First-principles data

We ran r2SCAN+rVV10//rev-vdW-DF2 on CHCHC adsorbed on Rh(111) (remark: the same calculation in rev-vdW-DF2 missed its lab check; the slab's lower magnetic state isn't used) and found that its formation energy (against CH4(g) and H2(g)) is 3.33 eV.
We ran GGA-PBEsol on wurtzite GaN co-doped with Be (12.5% of cation sites) and Ti (12.5% of cation sites) (single-domain, fully relaxed Ga36Be6Ti6N48 supercell, one special quasi-random structure) (remark: the same calculation in r2SCAN+rVV10 missed its lab check) and found that its piezoelectric constant d33 is 4.8 pm/V, its piezoelectric constant d31 is -2.0 pm/V, its piezoelectric constant d15 is -2.3 pm/V and its piezoelectric constant d33,f of a clamped film (along c) is 3.43 pm/V.
We ran HSE on a nearest-neighbor B_{Si}–C_{i} pair in 4H-silicon carbide in P6_3mc (4H crystal, hexagonal (h) silicon lattice site, Q = 0, electron spin 1/2, roughly Cs defect geometry) and found that its net spin on all the B atoms is -0.01 electrons, its net spin on all the C atoms is 0.79 electrons and its net spin on all the Si atoms is 0.22 electrons.
When gaseous NbOF3 is calculated with PBE0-D3(BJ), the Nb-O distance (centre to ligand) is 1.676 Å, the Nb-F distance (centre to ligand) is 1.857 Å, the intrinsic atomic orbital charge on the central Nb is 1.97 e and the Bader charge on the central Nb is 2.85 e.
When SiHCl2 adsorbed on Si-terminated PtSi(011) (axes b < a < c) is calculated with rev-vdW-DF2 (remark: this method missed its lab check), the formation energy (against HCl(g), SiH4(g) and H2(g)) is -2.63 eV.
When the CHCHCC(C)O + O → CCHCC(C)O + OH reaction with all species adsorbed on Ir(211) is calculated with harmonic transition-state theory on optB88-vdW//rev-vdW-DF2 (remark: the same calculation in rev-vdW-DF2 missed its lab check on barriers), the log10 of the forward rate constant in s⁻¹ (200 °C, per site at unit coverages) is -8.2, the log10 of the forward rate constant in s⁻¹ (300 °C, per site at unit coverages) is -4.6, the log10 of the forward rate constant in s⁻¹ (400 °C, per site at unit coverages) is -2.0 and the log10 of the backward rate constant in s⁻¹ (300 °C, per site at unit coverages) is -1.1.
When a free-standing (-111) film of 3 cation layers cut from monoclinic (P21/c) ZrO2 (with 4 H2O taken up on each face per 44 Å² cell) is calculated with HSE06 on r2SCAN+rVV10 geometries (remark: not checked against measurements), the energy relative to the bulk monoclinic (P21/c) phase and free H2O at 0 K is -132.1 meV per cation.
We ran r2SCAN-D4//ωB97X-D3(BJ) on cleavage of the InCl2–H2O bond in gas-phase InCl2(OH2) (remark: not checked against measurements) and found that its bond dissociation energy at 0 K is 0.66 eV.
When CH3O adlayer on the Al-terminated θ-CuAl2(001) surface (1.46 nm² surface supercell) is calculated with RPBE//rev-vdW-DF2 (remark: not checked against measurements; the surface itself rearranges), the mean formation energy per adsorbate (5.5 per nm², against CH4(g), H2O(g) and H2(g)) is 0.33 eV and the mean formation energy per adsorbate (8.2 per nm², against CH4(g), H2O(g) and H2(g)) is 0.45 eV.
We ran rev-vdW-DF2//r2SCAN+rVV10 on the reaction Hf(NMe2)4 → C8H23HfN4* + H* (by C-H scission; Hf(NMe2)4 = tetrakis(dimethylamido)hafnium) at a full inhibitor layer of ethanethiol (bound by EtSH → C2H5S* + ½ H2; 6.3 per nm²) on clean Ru(0001) surface (1.57 nm² surface unit cell) (remark: not checked against measurements; a product has no bond to the surface, and might desorb) and found that its reaction energy (from the separated reactants to the adsorbed products) is 0.84 eV.
When the reaction SiMe2(C2H4CF3)(NMe2) → SiMe2(C2H4CF3)* + NMe2* (SiMe2(C2H4CF3)(NMe2) = (dimethylamino)dimethyl(3,3,3-trifluoropropyl)silane) on clean Cu(111) surface (0.88 nm² surface unit cell) is calculated with rev-vdW-DF2//r2SCAN+rVV10 (remark: not checked against measurements), the reaction energy (from the separated reactants to the adsorbed products) is -0.14 eV.
We ran r2SCAN+rVV10//rev-vdW-DF2 on SiHCl3* → SiCl3* + H* on O-precovered, Si-terminated tetragonal MoSi2(112) (12.1 O/nm²) (1.24 nm² surface supercell) (remark: the same calculation in rev-vdW-DF2 missed its lab check on clean surfaces' barriers; the surface itself rearranges; the layer has a lower arrangement that the search missed; may include a further rebuilding of the surface; only an estimate, as no saddle converged) and found that its activation barrier from the adsorbed reactant is 0.92 eV.
We ran ωB97M-V/C-PCM//B3LYP-D4 on the splitting of Zn(OH)(H2O)2-OZn(OH)(H2O)2 at the Zn-O linkage by aqueous H3PO4 etchant (cluster model for IGZO, ITO and other In, Ga, Zn or Sn oxides) (microsolvated by 3 extra waters, 1 mol/L etchant, metal binds the entering ligand first) (remark: this method missed its lab check; includes the metal's uptake of water; the metal may hold too few waters; forms with a further bridge, which can be much lower, were left out) and found that its Gibbs energy of the reactant complex relative to the separated reactants (25 °C) is -32.2 kJ/mol, its Gibbs energy of the intermediate relative to the separated reactants (with the bond whole and a new group other than water on the metal, 25 °C) is -91.2 kJ/mol, its Gibbs energy of the second transition state relative to the separated reactants (Zn-O breaks, 25 °C) is -52.4 kJ/mol and its Gibbs energy of the product complex relative to the separated reactants (25 °C) is -67.8 kJ/mol.
When the first transition state in the aqueous oxidation of the Si-H bond of Si(OSiH3)3-H (a cluster model of silicon's native oxide) by HOCl (3 further explicit waters, etchant at 1 mol/L, multistep oxidation; at this point: Si-O forms and H transfer) is calculated with ωB97M-V/SMD//B3LYP-D4, the Si-H Wiberg bond order (bond to the leaving group) is 0.83, the intrinsic atomic orbital charge on the central Si is 1.61 e, the intrinsic atomic orbital charge on the leaving H is -0.21 e and the Si-O Wiberg bond order (forming bond) is 0.28.
When an O atom (neighbours Ga at 1.84 Å (which has 3 O), Ga at 1.85 Å (4 O), Zn at 1.98 Å (4 O); 3.17 Å from the defect) at an O vacancy (charge +1; the missing O was bonded to 2 Ga and 1 Zn; nearest metals Zn at 1.8 Å, Ga at 1.8 Å, Ga at 2.3 Å, Zn at 3.5 Å and In at 3.6 Å) in amorphous InGaZnO_x (In/Ga/Zn molar ratio 1/4/1) is calculated with LAK on r2SCAN geometries (remark: a learned potential made the glass; this form is never the stable one in HSE06), the net s spin on the atom (in its PAW sphere) is 0.005 electrons and the net p spin on the atom (in its PAW sphere) is 0.079 electrons.
When As in place of one Nb atom in the top plane of the Nb(110) surface is calculated with RPBE on rescaled rev-vdW-DF2 geometries (remark: the same calculation in rev-vdW-DF2 missed its lab check on pure metals), the substitution energy (As taken from gaseous AsH3 minus 3/2 H2, Nb returned to solid Nb) is -2.21 eV and the segregation energy (from the like site 4.6 Å deep, negative if this site is favored) is -0.90 eV.
When Ge_{N} in gallium(III) nitride (total magnetization (μB): 2 for q = +3, 3 for q = +2) is calculated with DD-r2SCAN (remark: one charge is never the lowest (negative U); the same atoms are lower as another defect; the spin is unsure; one vibration describes it poorly; such values missed their lab check), the Huang Rhys factor (charge +3, from the geometry of charge +2) is 21, the effective phonon energy (charge +3, along the +3/+2 configuration coordinate) is 31 meV, the Huang Rhys factor (charge +2, from the geometry of charge +3) is 79, the effective phonon energy (charge +2, along the +3/+2 configuration coordinate) is 31 meV and the emission width at 0 K (electron capture at charge +3) is 0.37 eV.
When the etch step (*Ge)GeCl3 + H(g) → *Ge• + GeHCl3(g) (H• breaking the last Ge-Ge back bond; once the site has reacted with 2 Cl2) on (2×1)-reconstructed Ge(100) carrying one Cl on every dimer atom (surface unit cell of 1.28 nm²) is calculated with transition-state theory on HSE06-D3(BJ)//r2SCAN+rVV10 with a CCSD(T) cluster correction (remark: this method missed its lab check on barriers; includes the strain of a crowded layer; semilocal DFT tends to lower or remove radicals' barriers), the log10 of the rate of crossing the barrier in s⁻¹ (from the gas at 1 Torr, per free site, 25 °C) is -3.0, the log10 of the rate of crossing the barrier in s⁻¹ (from the gas at 1 Torr, per free site, 250 °C) is 0.5 and the log10 of the rate of crossing the barrier in s⁻¹ (from the gas at 1 Torr, per free site, 600 °C) is 2.4.
When Si migration by the vacancy mechanism in Nb2N in P-31m (on Nb's site, paired with a vacancy of Nb) is calculated with RPBE on r2SCAN geometries (remark: not checked against measurements; activation energies built on it missed their lab check), the migration barrier (in all three dimensions) is 3.01 eV and the top of the highest hop in which the guest moves (above the lowest guest-vacancy pair) is 2.86 eV.
When the band of the umbrella of CH3 bonded to N (2 modes per cell) at the reacting site after the step SiMe3(NMe2) → SiMe3* + NMe2* on pristine (0001) facet of alpha-Al2O3 (1.4 nm² supercell) is calculated with r2SCAN+rVV10 (remark: such values missed their lab check in r2SCAN+rVV10; the product may have lower forms), the harmonic wavenumber (intensity-weighted mean) is 1434 cm-1 and the harmonic wavenumber with D in place of H is 1071 cm-1.
We ran r²SCAN on Ru migration by the interstitial mechanism in WSi2 in I4/mmm (remark: not checked against measurements; may not be converged with the cell's size) and found that its solution energy at the highest saddle (against bulk Ru) is 8.26 eV.
We ran PBEsol on r2SCAN+rVV10 geometries on a substrate-free Hf0.5Zr0.5O2 film with a thickness of 6 cation layers, cut parallel to the (001) plane of the polar Pca21 crystal (c is the polar axis, cation planes alternate between Hf and Zr, per 1×2 cell of 53 Å²: 3 × F⁻ addition on the positive surface, 3 × O-to-F exchange on the negative surface) (remark: not checked against measurements) and found that its energy of the crystal that it was cut from relative to the bulk monoclinic (P21/c) phase is 55.8 meV per cation.
We ran HSE06 on r2SCAN geometries on an O atom (bonded to 3 Ga; 2.79 Å from the defect) at interstitial H (charge -1; as H on metal; nearest metals Ga at 1.6 Å, In at 2.5 Å, Ga at 3.0 Å, Ga at 3.2 Å and Ga at 3.5 Å) in indium gallium oxide (amorphous, 1 In per 5 Ga) (remark: such values missed their lab check; a learned potential made the glass; usually not the lowest form at this charge) and found that its quadrupole coupling C_Q of ¹⁷O is 5.85 MHz.
We ran transition-state theory on HSE06-D3(BJ)//r2SCAN+rVV10 on the reaction C6H12BO3* + H* → C6H13BO3 at a full inhibitor layer of pinacolborane (bound by HBpin + H* → BC6H12O2* + H2; 3.3 per nm²) on amorphous HfO2 with 6.7 OH per nm² (1.19 nm² cell) (remark: r2SCAN+rVV10 missed its lab check on layers' densities and losses; one patch of a glass that a learned potential made) and found that its Arrhenius activation energy of the forward reaction (250 °C) is 1.20 eV, its log10 of the rate constant of the forward reaction in s⁻¹ (250 °C) is 1.4, its log10 of the reverse rate constant in s⁻¹ (250 °C) is 9.7, its Arrhenius activation energy of desorption of the gaseous product (250 °C) is 1.26 eV and its log10 of the rate constant of desorption of the gaseous product in s⁻¹ (250 °C) is 6.6.
When Mo(NtBu)2(NMe2)2 adsorbed on Si(100)-(2×1), with one H on each dimer atom (coverage 0.42 per nm², intact) is calculated with r2SCAN+rVV10, the deformation energy of the surface is 0.01 eV, the deformation energy of the adsorbate is 0.03 eV, the interaction energy of the deformed adsorbate and surface is -0.72 eV and the nonlocal dispersion term of the adsorption energy is -0.57 eV.
When F_i defect in amorphous In-Ga oxide, cation ratio In:Ga = 1:1 (fluoride site at q = -1, F–Ga bond lengths 1.94 and 1.97 Å, Fermi level at the CBM, referenced to ½F2) is calculated with DD-PBE0 (remark: a learned potential made the glass; not checked against measurements; one site in one model), the formation energy (charge -1) is -3.31 eV.
We ran ωB97M-V/C-PCM//B3LYP-D4 on the SiON wet-etch step in which HF2⁻ cleaves the Si-O bond of the model cluster Si(NH2)2(OH)-OSiH3 in water (microsolvated by 3 extra waters, 1 mol/L etchant, associative route) (remark: this method missed its lab check; probably overstates the barrier, as another protonated group would leave first) and found that its Gibbs energy barrier at 25 °C (largest rise from the reactants or any minimum reached first) is 71.9 kJ/mol and its log10 of the Eyring rate per bond in s⁻¹ (25 °C, 1 mol/L of etchant) is 0.2.
When an O atom (bonded to 1 In and 2 Ga; 3.09 Å from the defect) at interstitial H (charge -1; as a hydroxyl; nearest metals Ga at 2.5 Å, Zn at 2.7 Å, In at 2.8 Å, In at 3.1 Å and In at 3.1 Å) in low-density a-InGaZnO4 (ρ = 4.75 g/cm³) is calculated with LAK on r2SCAN geometries (remark: such values missed their lab check; a learned potential made the glass; metals trap two of the electrons, and in HSE06 such forms are almost never as stable as charge +1; includes a lasting rearrangement of the glass), the quadrupole coupling C_Q of ¹⁷O is 5.57 MHz.
We ran ωB97M-V//PBE0-D3(BJ) on the gas-phase reaction Co(triaz)3 → Co(triaz)2 + triaz (triaz: 1,3-diisopropyltriazenido) (remark: not checked against measurements; the functionals disagree widely; a ground state's spin is unsure) and found that its bond dissociation enthalpy at 298 K is 198.2 kJ/mol, its Gibbs energy of reaction at 298 K and 1 bar is 103 kJ/mol, its Gibbs energy of reaction at 500 K and 1 bar is 40 kJ/mol and its Gibbs energy of reaction at 700 K and 1 bar is -21 kJ/mol.
We ran r2SCAN+rVV10//rev-vdW-DF2 on the ligand-loss step Al(CH3CH(CH2)CH3)I_ads → AlI_ads + CH3CH(CH2)CH3_ads on the Al/Sc-terminated Al3Sc(111) slab (remark: this method puts whole depositions too far uphill) and found that its reaction energy (each species adsorbed separately) is 0.36 eV.
We ran r²SCAN on H_i defect in amorphous In-Zn oxide, cation ratio In:Zn = 2:1 (remark: a learned potential made the glass; not checked against measurements; some of its traps are shallow in r2SCAN, and may ionise in a larger cell) and found that its standard deviation over sites of the energy as a hydroxyl beside two trapped electrons less that as a hydride (charge -1) is 0.55 eV.
We ran ωB97M-V without VV10//ωB97X-D3(BJ) on gaseous HfCl4(PH3) (name: tetrachloro(phosphine)hafnium) (remark: not checked against measurements) and found that its mean static electronic polarizability is 18.5 Å³.